Calculated properties

compound, system, theory, remark, result
Co(0001) with 1.2×10¹⁴ F/cm² on its terrace, "etch step *CoF + *F → CoF2(g) (the Co is an adatom, and takes F from the terrace), 0.84 nm^2 surface supercell", rev-vdW-DF2//r2SCAN+rVV10, not checked against measurements, energy barrier from the start of the reaction path 0.40 eV
La2Si2O7 in the amorphous state, "reaction La-O + NH3 → La-NH2 + H-O of one molecule with one La-O bond, at a representative 2.68 Å La–O bond, with the attacked La coordinated by 7 O, and the leaving O by 1 Si and 3 La at 88°, 102° and 105° to that bond", r2SCAN+rVV10, "barely checked against measurements; a learned potential made the glass; other bonds change too; probably about 0.2 eV too low, to judge by coupled cluster on molecules; the search is unsure in glasses with a metal; a higher saddle may lie on the way", activation energy relative to the molecule's lowest-energy state next to the bond 0.82 eV
OH-functionalized amorphous SiO2 (4.1 groups/nm²), "reaction O-H* + O-La(C5H5)2* → (O)2La(C5H5)* + CpH (later ligand exchange; following O-H* + LaCp3 → O-La(C5H5)2* + CpH; the grafted La is bonded to one O and two OH of the surface), slab area 1.45 nm² per cell", rev-vdW-DF2//r2SCAN+rVV10, r2SCAN+rVV10 missed its lab check on barriers; a higher saddle may lie on the way; one patch of a glass that a learned potential made, "activation energy 0.77 eV; Ea,rev (from adsorbed products) 0.82 eV; overall energy barrier including desorption (largest rise from any state to a subsequent one) 0.78 eV"
otherwise H-covered diamond(110), "reaction CH3* → CH2* + H* (decomposition of an adsorbed fragment; the group's H moves to a surface C atom that is bonded to its site) at two bonded surface atoms (C-CH3 and bare C), 1.07 nm² cell", RPBE//r2SCAN+rVV10, r2SCAN+rVV10 missed its lab check on barriers, activation energy 1.65 eV; activation barrier for the reverse reaction 1.56 eV
"amorphous Si2N2O terminated with 1.7 NH2, 3.4 OH and 3.4 NH groups per nm²", "etch step (*NH)2(*O)SiF + HF(g) + NH3(g) → (*NH)(*O)SiF2 + *NH2 + NH3(g) (HF breaking the Si-N back bond, with NH3 as the proton's relay), Si site with initial bond lengths Si–F 1.59 Å, Si–O 1.64 Å, Si–N 1.69 and 1.71 Å, 1.71 Å bond cleaved, 1.18 nm² cell", HSE06-D3(BJ)//r2SCAN+rVV10, "r2SCAN+rVV10 missed its lab check on barriers; a higher saddle may lie on the way; a proton is already shared or passed in the adsorbed state; its edge-sharing tetrahedra may be unusually reactive; one patch of a glass that a learned potential made; one site of one small amorphous model; the surface is metastable, as it has a lower form", activation energy from the adsorbed state 0.72 eV
"H/InN(0001), with the reaction site excluded from the H coverage", "reaction H2O(g) + Cl* → OH* + HCl(g) (exchange with a surface group; the molecule's H atom bonds to the surface group's Cl atom, and the rest of the molecule stays on the surface) at a surface In atom, fractional H surface coverage 0.75, In-H at a neighbouring site, slab supercell with 1.30 nm² surface area per side", HSE06-D3(BJ)//r2SCAN+rVV10, not checked against measurements; no saddle was found, activation energy from the adsorbed state 2.18 eV
ML MoS2, "etch step O3(g) → O (on 1 S) + O2 (near the surface, with no covalent bond to it) (O3 breaking its O-O bond), 1.40 nm^2 surface supercell", rev-vdW-DF2//r2SCAN+rVV10, not checked against measurements; a spin crossing wasn't calculated, activation energy from the adsorbed state 0.56 eV; transition-state energy relative to the separated reactants 0.31 eV; largest cumulative energy rise between any state and a later one on the reaction pathway 0.56 eV
(10-10)-oriented β-Si3N4 covered by NH2 and NH species at respective areal densities of 4.5 and 4.5 per nm², "etch step (*N)SiF3 + H2O(g) → *NH + SiF3(OH)(g) (H2O breaking the last Si-N back bond; once the site has reacted with 2 HF; the site also has a dative bond to *NH2), supercell cross-section 1.32 nm²", HSE06-D3(BJ)//r2SCAN+rVV10, r2SCAN+rVV10 missed its lab check on barriers; a higher saddle may lie on the way, activation energy from the adsorbed state 0.90 eV; transition-state energy relative to the separated reactants 0.28 eV
"H-covered Si0.5Ge0.5(100) surface (2×1, 1 H on each dimer atom)", "etch step (*Ge)(*Si)SiH2 → the surface without it + SiH2(g) (SiH2 leaving; once the site has reacted with 1 H2), at the Si that starts bonded to H at 1.49, H at 1.49, Si at 2.35 and Ge at 2.39 Å, whose 2.39 Å bond breaks, whose 2.35 Å bond breaks, 1.22 nm² cell", RPBE//r2SCAN+rVV10, r2SCAN+rVV10 missed its lab check on barriers; no saddle was found; one random arrangement of the alloy, activation energy 3.68 eV
Ta3N5 in the amorphous state, "reaction Ta-N + NH3 → Ta-NH2 + H-N of one molecule with one Ta-N bond, one typical site: 2.04 Å bond, attacked Ta with 6 N neighbors, leaving N with 4 Ta neighbors, angles to the bond 99°, 112° and 127°", PBE0-D3(BJ) on r2SCAN+rVV10 geometries, "barely checked against measurements; a learned potential made the glass; other bonds change too; probably about 0.2 eV too low, to judge by coupled cluster on molecules; the search is unsure in glasses with a metal; includes the molecule's move from another atom, where it may react more easily; the attacked bond doesn't fully break", activation energy relative to the molecule's lowest-energy state next to the bond 3.40 eV
(OH + H)/Si(100)-(2×1) at one pair per dimer with all OH along the same edge of the row, "reaction O-H* + O-Zr(C5H5)(NMe2)2* → (O)2Zr(C5H5)(NMe2)* + HNMe2 (later ligand exchange; following O-H* + ZrCp(NMe2)3 → O-Zr(C5H5)(NMe2)2* + HNMe2; the grafted Zr is bonded to one O of the surface), slab area 1.18 nm² per cell", RPBE//r2SCAN+rVV10, r2SCAN+rVV10 missed its lab check on barriers; may be largely strain, "activation energy 0.32 eV; Ea,rev (from adsorbed products) 0.63 eV; overall energy barrier including desorption (largest rise from any state to a subsequent one) 0.32 eV"
surface-fluorinated rutile-type SnO2(110) with an areal F density of 9.3 nm⁻², "ligand transfer F* + TiCl4 → Cl* + TiFCl3, which hands Cl to a top Sn atom (originally bonded to 5 O and 1 F), 1.29 nm^2 surface supercell", HSE06-D3(BJ)//r2SCAN+rVV10, r2SCAN+rVV10 missed its lab check on barriers; a higher saddle may lie on the way; sensitive to the slab's thickness, "activation energy from the adsorbed state 0.42 eV; transition-state energy relative to the separated reactants -0.14 eV; Ea,rev (from the adsorbed products) 0.93 eV"